Calculated properties

Task: estimate the r2SCAN result for NaSbSe2 (Pm).
Answer: net spin moment 0.00 Bohr magnetons per atom

Task: estimate the r2SCAN result for trigonal Cs₂Tl₂V₂O₇ (cesium thallium vanadium oxide) (No. 164).
Answer: net spin moment 0.00 Bohr magnetons per atom

Q: What does r2SCAN give for tetragonal Mg₂In intermetallic (No. 141)?
A: The net spin moment is 0.00 Bohr magnetons per atom.

Task: estimate the r2SCAN result for tetragonal Os₂VGa intermetallic (No. 139).
Answer: net spin moment 0.00 Bohr magnetons per atom

Q: What does r2SCAN give for Sc2MgH2 (I4/mmm)?
A: The net spin moment is 0.00 Bohr magnetons per atom.

Q: What does r2SCAN give for AgI (Fm-3m)?
A: The net spin moment is 0.00 Bohr magnetons per atom.

Q: What does r2SCAN give for orthorhombic CsLi₂N₃H₆ (No. 63)?
A: The net spin moment is 0.00 Bohr magnetons per atom.

Task: estimate the r²SCAN+D4 result for rhombohedral AcHO (No. 166).
Answer: net spin moment 0.00 Bohr magnetons per atom

Q: What does r2SCAN give for tetragonal dicopper antimonide (Cu₂Sb) (No. 139)?
A: The net spin moment is 0.00 Bohr magnetons per atom.

Task: estimate the r²SCANh result for Tb3CuGeO7 (P63) (remark: 4f moments left out).
Answer: net spin moment 0.00 Bohr magnetons per atom

Q: What does r²SCAN+rVV10 give for triclinic KAsSe₂ (No. 2)?
A: The net spin moment is 0.00 Bohr magnetons per atom.

Q: What does r2SCAN give for cubic MgTi₃N₄ (magnesium titanium nitride) (No. 221)?
A: The net spin moment is 0.00 Bohr magnetons per atom.